Within PBEsol, the band of the Si-N stretch of NH2 bonded to Si (the higher in wavenumber of 2 such; 2 modes per cell) at the reacting site after the step N-H* + Hf(NEtMe)4 → N-Hf(NEtMe)3* + HNEtMe on β-Si$_3$N$_4$(0001) with 6.0 NH$_2$/nm² and 6.0 NH/nm² (1.5 nm² surface cell) (remark: the product may have lower forms) is found to have a mean length of the bonds involved in the stretch of 1.723 Å.